crystal & system & theory & remark & mean Bader charge on the bonded Si neighbors before the kick [e] \\
\hline
H-terminated Si(111) (one H per surface Si) after addition of 5.2 HCl per nm² & recoil ejection of H from the surface, momentum imparted along the outward normal to H lying 2.27 Å below the uppermost atom and held to the surface by 1 H-Si bond, 1.15 nm² surface cell at 0 K & r²SCAN & Bader's method divides the host's own bonds unreliably & 1.49 \\